DFT results

Compound  Symmetry  Case  Functional  Result
LiNiSiO₄  Imma, no. 74  -  PBE+U  highest spin moment of any atom 1.220 Bohr magnetons
MgLu2TiO6  P4/mmm  -  GGA-PBE  electron effective mass m* 0.55 m₀
Hg₅S₃SeTe  R3m, no. 160  -4.5% biaxial strain in the (0001) plane  PBE+D3  strain energy per atom 26.20 meV per atom; average in-plane stress (tensile positive) -3.242 GPa
HfSi₅N₈  Pm, no. 6  -  PBE0@PBE  computed band gap 4.96 eV